formula	space group	method	remark	net spin moment [μ_B/atom]
LaSb₂Te₅	No. 129	optB86b-vdW	-	0.00
Rb₃KBa₄Ti₄Nb₄O₂₄	No. 8	DFT-r2SCAN	-	0.00
GaAl₄N₅	No. 160	DFT-r2SCAN	-	0.00
SeO2	P21	r2SCAN+rVV10	-	0.00
Cd2AuGaTe4	I-42m	HSE06+D3	-	0.00
BaTb₂PdO₅	No. 62	DFT-PBEsol	4f moments left out	0.00
Al₂CTe	No. 122	DFT-r2SCAN	-	0.00
AlHfTaO₆	No. 14	DFT-r2SCAN	-	0.00
AlSb	Pm-3n	DFT-r2SCAN	-	0.00
MgNi₂Ge	No. 225	DFT-PBEsol	-	0.00
LaCo₃O₆	No. 63	DFT-r2SCAN	-	0.00
BaNiO₂	No. 129	r2SCAN+U	-	0.00
Ti₂ReSi₆	No. 21	DFT-r2SCAN	-	0.00
Ta	Im-3m	DFT-r2SCAN	-	0.00
KBaYS₃	No. 12	DFT-r2SCAN	-	0.00
MgMnTi2O6	R3	r2SCAN+U	-	0.00
ZnNi₄O₈	No. 44	r2SCAN+U	-	0.15
barium nickelate	No. 166	DFT-HSE06	-	0.00
strontium pyroantimonate	No. 227	DFT-HSE06	-	0.00
Bi2Ti2O7	Cc	DFT-r2SCAN	-	0.00
Li₂Lu₂CO₂	No. 166	DFT-r2SCAN	-	0.00
Li₈O(O₂)₃	No. 187	DFT-r2SCAN	-	0.00
Th₂PN₂H	No. 63	r2SCAN+D4	-	0.00
CdGeTeSe	No. 156	r2SCAN+rVV10	-	0.00